Simulation summary

NiScMg (space group P-62m, No. 189)
functional: optPBE-vdW
remark: without LO-TO splitting
highest Γ-point phonon frequency: 315 cm-1

Zn3Zr2 (space group P4/mbm, No. 127)
functional: MACE-MPA-0 (machine-learned potential)
remark: without LO-TO splitting
highest Γ-point phonon frequency: 212 cm-1

InSc4C2S (space group P-6m2, No. 187)
functional: GGA-PBEsol
remark: without LO-TO splitting
highest Γ-point phonon frequency: 564 cm-1

Sn6CuAu2Ni3 (space group P-3m1, No. 164)
functional: PET-OMat-S (machine-learned potential)
remark: without LO-TO splitting
highest Γ-point phonon frequency: 242 cm-1

ZrNb3N4 (space group P-6m2)
functional: GGA-PBEsol
remark: without LO-TO splitting
highest Γ-point phonon frequency: 656 cm-1

Sn2In3RhSr3 (space group P-62m, No. 189)
functional: SevenNet-l3i5 (machine-learned potential)
remark: without LO-TO splitting
highest Γ-point phonon frequency: 114 cm-1

ZrTiAs2 (space group P-3m1)
functional: GGA-PBEsol
remark: without LO-TO splitting
highest Γ-point phonon frequency: 300 cm-1

KTl2Br3 (space group Immm)
functional: PET-OMat-S (machine-learned potential)
remark: without LO-TO splitting
highest Γ-point phonon frequency: 104 cm-1

B5PAs3Sb (space group R3m, No. 160)
functional: PET-OMat-S (machine-learned potential)
remark: without LO-TO splitting
highest Γ-point phonon frequency: 750 cm-1

Ag2GeSbS4 (space group Pmn21, No. 31)
functional: GGA-PBEsol
remark: without LO-TO splitting
highest Γ-point phonon frequency: 287 cm-1

Cu2STe (space group I-42d)
functional: PET-OMAD-S (machine-learned potential)
remark: without LO-TO splitting
highest Γ-point phonon frequency: 324 cm-1

MgAg8Sn2 (space group C2/m)
functional: SevenNet-l3i5 (machine-learned potential)
remark: without LO-TO splitting
highest Γ-point phonon frequency: 213 cm-1

Ga3RhCa (space group I4mm, No. 107)
functional: GGA-PBEsol
remark: without LO-TO splitting
highest Γ-point phonon frequency: 249 cm-1

PdPt4Fe (space group P4/mmm, No. 123)
functional: MACE-MPA-0 (machine-learned potential)
remark: without LO-TO splitting
highest Γ-point phonon frequency: 248 cm-1

Ga5NiIr6 (space group Immm, No. 71)
functional: GGA-PBEsol
remark: without LO-TO splitting
highest Γ-point phonon frequency: 244 cm-1

Y2PdAs2 (space group P63mc)
functional: GGA-PBEsol
remark: without LO-TO splitting
highest Γ-point phonon frequency: 229 cm-1